Simulation summary

hybrid DFT (HSE06) gives As-site Sn (site 2 of 2) in tetragonal Ti3Ni4As4 (#121) (1/12 substitution) (remark: doubtful: it includes the strain energy of another functional's geometry) an energy of substitution of 1.83 eV.